DFT results

crystal & space group & method & bulk elastic modulus [GPa] \\
\hline
monoclinic AgNb3O8 & C2/c, monoclinic & GGA-PBEsol & 128 \\
hexagonal LuCuO2 & P6_3/mmc, hexagonal & GGA-PBEsol & 134 \\
monoclinic Mg2B2C & C2/m, monoclinic & HSEsol & 79 \\
trigonal ScZn2 & P-3m1, trigonal & PET-OMAD-S (machine-learned potential) & 82 \\
trigonal YAgTe2 & P-3m1, trigonal & PET-OMAD-S+D3(BJ) (machine-learned potential) & 61 \\
tetragonal ZnCd2HgS4 & P-42m, tetragonal & GGA-PBEsol & 65 \\
Be5Zn & F-43m & LDA & 128 \\
triclinic PtAl7 & P-1, triclinic & PET-OMAD-S (machine-learned potential) & 100 \\
WPt3S8 & P-3m1 & rVV10 & 51 \\
orthorhombic Ga5AlP4Sb2 & Pmm2, orthorhombic & GGA-PBEsol & 72 \\
monoclinic LaSc3Se4O4 & C2, monoclinic & GGA-PBEsol & 102 \\
cubic Ti6Ga2O & Fm-3m, cubic & r²SCAN & 146 \\
LaAu5 & F-43m & GGA-PBEsol & 134 \\
hexagonal TiCd2 & P6/mmm, hexagonal & GGA-PBEsol & 95 \\
monoclinic CaGaAlSe2S2 & P2_1, monoclinic & PET-OMat-S (machine-learned potential) & 47 \\
rhombohedral B2Al3P3Sb2 & R3m, rhombohedral & PET-OMAD-S (machine-learned potential) & 82 \\
BaMgSO & Cmcm & CHGNet 0.3.0 (machine-learned potential) & 50 \\
cubic NaPbSb & F-43m, cubic & MACE-MPA-0 (machine-learned potential) & 27 \\
hexagonal V2Rh3Ir3 & P-6m2, hexagonal & GGA-PBEsol & 322 \\
cubic LiScNiSn & F-43m, cubic & MACE-MPA-0+D3(BJ) (machine-learned potential) & 109 \\
tetragonal Au3Zn & P4/mmm, tetragonal & LDA & 206 \\
Sc2HfC2 & Immm & GGA-PBEsol & 140 \\
tetragonal MoVCu2Ge4 & P4mm, tetragonal & PET-OMAD-S (machine-learned potential) & 150 \\
CaMgSb & I4/mmm & PET-OMAD-S (machine-learned potential) & 44 \\